DFT results

LAK on r2SCAN geometries predicts that an O atom (bonded to 2 In and 1 Zn; 3.09 Å from the defect) at interstitial H (charge +1; as a hydroxyl; nearest metals In at 2.4 Å, In at 2.7 Å, In at 2.8 Å, In at 2.9 Å and In at 3.3 Å) in amorphous ternary oxide containing indium and zinc in a mole ratio of 2 to 1 (remark: such values missed their lab check; a learned potential made the glass) has a nuclear quadrupole coupling constant C_Q of ¹⁷O of 4.88 MHz. a collision-limit estimate on r2SCAN-D4//PBE0-D3(BJ) predicts that the gas-phase reaction Ru(CO)4(PH3) → Ru(CO)3(PH3) + CO (remark: not checked against measurements) has an upper-limit estimate of log10(k∞ / s⁻¹) at T = 200 °C of 1.5, an upper-limit estimate of log10(k∞ / s⁻¹) at T = 300 °C of 4.3 and an upper-limit estimate of log10(k∞ / s⁻¹) at T = 400 °C of 6.3. ωB97M-V/SMD//B3LYP-D4 with no outer waters predicts that [Rh(OH)(H2O)5]²⁺(aq) (octahedral, singlet) has a HOMO energy of -10.168 eV, an energy of the lowest unoccupied molecular orbital (which may be diffuse) of -0.244 eV, a solvation energy from a continuum solvent model of -970.5 kJ/mol and a dipole moment (origin at the center of mass) of 4.64 D. scalar-relativistic r2SCAN gives an isolated pair of neutral S and Te atoms (lowest electronic state found, classical scattering by the repulsive part of the potential, by centre-of-mass energy) (remark: not checked against measurements; the basis may hold a barely bound electron too tightly) a MTCS at 3000 eV of 0.645 Å². harmonic transition-state theory on rev-vdW-DF2 predicts that the reaction Co(EtCp)2* → Co(cyclo[C(CHCH3)CHCHCHCH])(EtCp)* + H* on Si-terminated CoSi2(111) (remark: this method missed its lab check on barriers; the barrier may be too low, as DFT didn't follow the whole path) has a base-10 logarithm of the forward reaction rate constant in s⁻¹ at 200 °C of 0.9, a base-10 logarithm of the forward reaction rate constant in s⁻¹ at 300 °C of 2.9, a base-10 logarithm of the forward reaction rate constant in s⁻¹ at 400 °C of 4.4, a log₁₀(k_−1/s⁻¹), reverse step, per site with θ = 1 for each reacting adsorbate, T = 300 °C of 2.7 and a log10 γ at 300 °C, γ = reaction probability per gas-surface collision of -1.2. r2SCAN ΔSCF gives a Ga atom (with a share of the trapped electrons; neighbours O at 1.84, 1.89 and 2.01 Å; nearest metal Ga at 2.42 Å; 2.49 Å from the defect) at an O vacancy holding one H (charge -1; as H on metal; the missing O was bonded to 3 Ga; nearest metals Ga at 1.8 Å, Ga at 2.4 Å, Ga at 2.5 Å, Ga at 2.6 Å and Zn at 3.0 Å) in amorphous Ga-Zn oxide (Ga:Zn = 2:1) (remark: not checked against measurements; a learned potential made the glass; metals trap two of the electrons, and in HSE06 such forms are almost never as stable as charge +1; without the cell's charged background, about 0.2 eV higher per unit of positive charge) an EB(Ga 2p) − ⟨EB(Ga 2p, defect-free film)⟩ of -0.53 eV. r2SCAN+rVV10 predicts that the reaction O-H* + HfCp2Me2 → O-Hf(C5H5)2Me* + CH4 (first ligand exchange) on hydroxylated HfO2 (monoclinic) (-111), 2.3 terminal + 2.3 bridging OH/nm^2 (1.31 nm² cell) has a Hf-O internuclear distance across the new bond in the optimized product structure of 1.95 Å. DFT (LDA) gives layered hexagonal (held flat) AlN (stress-free) (remark: the same calculation in HSE06 missed its lab check) a calculated Eg of 3.6 eV. DD-r2SCAN gives Se on O's site in α-quartz SiO2 in P3221 (in its lowest form at each charge) (remark: not checked against measurements) a (+/0) charge transition level above the VBM of 3.77 eV, a pressure dependence of the (+1/0) level above EV, d(ET − EV)/dP of 65 meV/GPa and a rate of change with pressure of EC − ET for the (+1/0) level of 64 meV/GPa. r2SCAN molecular dynamics gives the recoil ejection of SiHF from the surface of Si(100)-(2×1), with one H on each dimer atom, then modified (added HF: 0.8 per nm²) (kick along the outward normal to the group SiHF as a whole, which has 2 Si-Si bonds to the surface and whose Si lies 1.34 Å below the highest atom, 1.18 nm² cell at 0 K) (remark: not checked against measurements) an est. post-escape outward K.E. of SiHF (recoil energy 6.135 eV) of 0.09 eV and an est. post-escape outward K.E. of SiHF (recoil energy 6.551 eV) of 0.78 eV. scalar-relativistic CCSD(T) predicts that the Na + P system (two neutral atoms in free space) (lowest electronic state found, spin-unrestricted) (remark: unlike r2SCAN's) has a net unpaired electron count at an internuclear distance of 0.15 Å of 0.00 and a net unpaired electron count at an internuclear distance of 1.6 Å of 0.00. PBE0-D3(BJ)//ωB97X-D3(BJ) predicts that gaseous Sb(SiMe3)2 (name: bis(trimethylsilyl)antimony) (remark: not checked against measurements; a ground state's spin is unsure) has an IP_ad of 7.08 eV. DFT-HSE06 predicts that Zn at the Al position (Zn_{Al}) in corundum (alumina) (charge 0, spin 1/2, about C1 symmetry, nucleus: Al with 6 O at 1.85 to 1.96 Å, 1.89 Å from the atom with the most spin) (remark: the sign means little, as η is near 1) has a ²⁷Al nuclear quadrupole coupling constant (NQCC) of -2.11 MHz and a quadrupolar asymmetry parameter ηQ of 0.93. DFT-HSE06 gives N at the O position (N_{O}) in beta-gallium oxide in C2/m, no. 12 (on the O site with 3 Ga neighbours at a mean 1.87 Å, net spin 1 μB at charge 0 and 0 μB at charge -1, in a metastable form at charge -1) (remark: such barriers missed their lab check, and real ones can be far lower) a classical electron capture barrier at charge 0 from the configuration coordinate diagram of 0.00 eV and a nonradiative electron capture barrier in the Marcus approximation, charge state 0 before capture of 0.00 eV. ωB97M-V/C-PCM//B3LYP-D4 with no outer waters and a literature proton hydration energy predicts that the acid dissociation C2HO4⁻ ⇌ C2O4²⁻ + H⁺ in aqueous solution (ligand, in any protonation state: oxalate) (remark: the same calculation in ωB97M-V/SMD missed its lab check) has a −log Ka at 25 °C of 12.3. optB88-vdW//rev-vdW-DF2 gives the reaction BC* → B* + C* on Ni/Si-terminated NiSi(111) (remark: the same calculation in rev-vdW-DF2 missed its lab check) a forward activation barrier from the adsorbed reactant of 1.38 eV. a collision-limit estimate on ωB97M(2)//PBE0-D3(BJ) gives the gas-phase reaction Ti(NH2)(NMe2)3 → Ti(NH2)(NMe2)2 + NMe2 (remark: not checked against measurements) an upper-limit estimate of log10(k∞ / s⁻¹) at T = 200 °C of -17.1, an upper-limit estimate of log10(k∞ / s⁻¹) at T = 300 °C of -10.7 and an upper-limit estimate of log10(k∞ / s⁻¹) at T = 400 °C of -6.2. r2SCAN+rVV10//rev-vdW-DF2 gives the reaction 2 RuCp2(g) + 9 SiH2Cl2(g) → Ru2Si3(s) + 4 CpH(g) + 6 SiHCl3(g) + 4 H2(g) (remark: this method missed its lab check, putting depositions too far uphill) an electronic energy of reaction of -3.60 eV, a Gibbs free energy of reaction at 200 °C and 1 bar partial pressure of each gas of -5.18 eV, a Gibbs free energy of reaction at 300 °C and 1 bar partial pressure of each gas of -5.51 eV and a Gibbs free energy of reaction at 400 °C and 1 bar partial pressure of each gas of -5.84 eV. a mean-field microkinetic model on optB88-vdW//rev-vdW-DF2 (worse than guessing on published processes) predicts that thermal ALD of Mo on Mo(110) from MoBr4, then CH3CH2OH (doses: 10 Pa for 2 s then 100 Pa for 10 s, with 5 s purges) (remark: this model missed its lab check; no growth of Mo; that may be false, as this functional puts deposition too far uphill) has a net GPC (Mo, 200 °C) of 0.00 atoms/nm² and a net GPC (Mo, 300 °C) of 0.00 atoms/nm². RPBE//rev-vdW-DF2 gives splitting of chemisorbed CH3C(CH3)N into adsorbed CH3C(CH2)N and a hydrogen adatom on Si-terminated NiSi2(111) a forward activation barrier from the adsorbed reactant of 1.41 eV. DFT-r2SCAN gives polar orthorhombic (Pca21) ZrO2 with Y on 3.12% of the cation sites and Ta on 3.12% of the cation sites (stress-free, one quasi-random Zr30YTaO64 cell, uniform polarization reversal with the polar and spacer layers swapping roles) (remark: not checked against measurements) an energy offset of the reversed-polarization state from the starting state, without dopant migration of 0.1 meV per formula unit and a Psp (half the switching charge along c) of 51.2 μC/cm². rev-vdW-DF2//r2SCAN+rVV10 gives the reaction In(CH3)3(g) → In(CH3)2* + CH3* (dissociative adsorption; In(CH3)2 goes to the P atom and CH3 to the In atom) at the two atoms of one dimer (bare In and bare P) on clean mixed-dimer InP(001)-(2×4) surface (2.77 nm² cell) (remark: r2SCAN+rVV10 missed its lab check on barriers) an activation energy from the adsorbed state of 0.30 eV, an ETS relative to separated reactants of -0.48 eV and a ΔE‡_rev of 0.69 eV. PBE0-D3(BJ) gives the gas-phase reaction VF4 → VF3 + F a V-L bond length in the reactant (L = leaving ligand, bound through F) of 1.717 Å, an overall Wiberg-Mayer bond order between the leaving ligand and the rest of the complex of 0.88, an inverse compliance constant of the breaking bond of 491 N/m, a q_Bader(leaving ligand) in the reactant of -0.59 e and an unrelaxed electronic dissociation energy of 490 kJ/mol. r2SCAN+rVV10//rev-vdW-DF2 gives MeC(NMe)2* + NH3* → MeC(NMe)(NHMe)* + NH2* on Ru(10-11) (HMe-amd: N,N'-dimethylacetamidine, Me-amd: N,N'-dimethylacetamidinate) (remark: the same calculation in rev-vdW-DF2 missed its lab check; the barrier may be too low, as DFT didn't follow the whole path) an Ea relative to separately adsorbed reactants of 1.00 eV. PW6B95-D3(BJ)//ωB97X-D3(BJ) predicts that the gas-phase reaction HfCpCl3 + Si(NH2)(OSiH3)3 → Hf(NH2)Cl3 + Si(OSiH3)3(cyclo[CHCHCHCHCH]) (second reactant: a molecular model of an amino group on oxide; surface modeled: silicon oxynitride) (remark: not checked against measurements) has a ΔH of reaction at 298 K of 139.2 kJ/mol. r2SCAN on HSE06 geometries gives interstitial O (O_{i}) in monoclinic zirconia (charge -1, spin 1/2, about C1 symmetry, nucleus: Zr with 8 O at 2.08 to 2.33 Å, 2.11 Å from the atom with the most spin) (remark: this charge is never the stable one) a quadrupolar coupling constant of ⁹¹Zr of 24.8 MHz and a Voronoi spin population of the atom of -0.017 electrons. HSE06 on r2SCAN geometries predicts that a Zn atom (bonded to 4 O; 3.83 Å from the defect) at interstitial H (charge -1; as H on metal; nearest metals Zn at 1.6 Å, Zn at 1.7 Å, Zn at 2.7 Å, Zn at 2.7 Å and Zn at 2.8 Å) in amorphous ternary oxide containing indium and zinc in a mole ratio of 1 to 5 (remark: such values missed their lab check; a learned potential made the glass; usually not the lowest form at this charge) has a ⁶⁷Zn NMR quadrupolar coupling parameter C_Q of 19.7 MHz. r2SCAN+rVV10 predicts that single Li atom on suspended single-layer InSe with one V_Se in the top face (at the transition state for passing through) has a deformation energy of the sheet of 0.84 eV. DFT (LDA) predicts that La+Ta co-substituted ZrO2 with the tetragonal P42/nmc structure (cation-site fractions: 12.5% La, 12.5% Ta) (stress-free, one quasi-random Zr24La4Ta4O64 cell) (remark: the same calculation in r2SCAN+rVV10 missed its lab check; the polar phase is strongly distorted) has a relative energy (polar Pca2_1 phase = 0) of -45.8 meV per formula unit. LAK ΔSCF on r2SCAN geometries gives an In atom (neighbours O at 2.13, 2.15, 2.24 and 2.26 Å; H at 1.86 Å; nearest metal Zn at 3.11 Å; 1.86 Å from the defect) at interstitial H (charge -1; as H on metal; nearest metals In at 1.9 Å, Zn at 1.9 Å, In at 2.3 Å, Ga at 3.1 Å and In at 3.3 Å) in low-density non-crystalline InGaZnO4 (mass density 4.75 g/cm³) (remark: not checked against measurements; a learned potential made the glass; usually not the lowest form at this charge; includes a lasting rearrangement of the glass; without the cell's charged background, about 0.2 eV higher per unit of positive charge) an EB(In 3d) − ⟨EB(In 3d, defect-free film)⟩ of 0.56 eV. r2SCAN-D4/SMD//B3LYP-D4 with 12 explicit outer waters gives the aqueous-phase conversion of [Fe(H2O)6]³⁺ to [Fe(C5H7O2)(H2O)4]²⁺ by uptake of C5H7O2⁻ and loss of 2 H2O (ligand, in any protonation state: acetylacetonate) (remark: the same calculation in ωB97M-V/SMD missed its lab check; the method's mean absolute error on like measurements is 1.9 log units) a base-10 logarithm of the binding constant K at 25 °C of 15.2. r2SCAN+rVV10 predicts that Zr(NEtMe)4 adsorbed on bare Co(0001) (coverage 0.68 per nm², intact) has a deformation energy of the surface of 0.52 eV, a deformation energy of the adsorbate of 1.25 eV, an adsorbate-surface interaction energy E_int at the adsorbed geometry of -4.35 eV and a ΔEc,nl on adsorption (nonlocal dispersion term) of -1.43 eV.